First-principles data

* ScRe2C2 in P-3m1, (01-12) surface: r2SCAN E_surf 2.12 J/m²
* Fe1 Ga3 Sc1(210) surface in Pm3̄m: r2SCAN E_surf 1.43 J/m²
* Ge4 Mn3 Mo1 Sm2(130) surface in C222: r2SCAN E_surf 1.30 J/m²
* C1 Sn1 V3(111) surface in Pm3̄m: r2SCAN E_surf 2.01 J/m²
* Ti4CrMnInAl in R3m, (01-12) surface: r2SCAN E_surf 2.07 J/m²
* K2TiAs2 in Ibam, (130) surface: r2SCAN E_surf 0.27 J/m²
* Hf2Si in Fddd, (010) surface: r2SCAN E_surf 2.31 J/m²
* In2SnTe in I-42d, (111) surface: r2SCAN+rVV10 E_surf 0.56 J/m²
* Fe1 Na1 Pd6(331) surface in Fm3̄m: r2SCAN E_surf 1.41 J/m²
* Hg1 P1 Rb2(011̄2) surface in R3̄m: r2SCAN+rVV10 (remark: perhaps lowered by a distortion) E_surf 0.39 J/m²
* S1 Se2 Zr1(201) surface in Pnma: r2SCAN+rVV10 E_surf 0.33 J/m²
* zinc orthosilicate-III(210) surface: r2SCAN E_surf 0.82 J/m²
* Al4 Cr4 Nb1 V3(112̄0) surface in P3̄m1: r2SCAN E_surf 2.07 J/m²
* Ru2O5 in C2/c, (301) surface: r2SCAN E_surf 1.14 J/m²
* Al1 O3 V1(21̄1̄3) surface in R3̄: r2SCAN E_surf 1.77 J/m²
* Ba1 Mn1 Na1 O6 Ru1(100) surface in F4̄3m: r2SCAN E_surf 0.87 J/m²
* Cs3 I1 S1(130) surface in Cmcm: r2SCAN E_surf 0.12 J/m²
* Ni5 Pt2(311̄) surface in C2/m: r2SCAN E_surf 1.88 J/m²
* Cd1 Cr2 S3 Se1(100) surface in Imm2: r2SCAN E_surf 1.11 J/m²
* Ca1 Fe1 Nb1 O6 Sr1(111) surface in C2/c: r2SCAN E_surf 1.25 J/m²
* FeGe₂ (iron digermanide) in Fm3̄m, (311) face: r2SCAN E_surf 0.81 J/m²
* Pd2 V1(101) surface in Immm: r2SCAN E_surf 1.78 J/m²
* B2 Co1 Mg2 Rh5(210) surface in P4/mbm: r2SCAN E_surf 2.11 J/m²
* Al4 Co8 Fe3 Zr1(100) surface in P4/mmm: r2SCAN E_surf 2.34 J/m²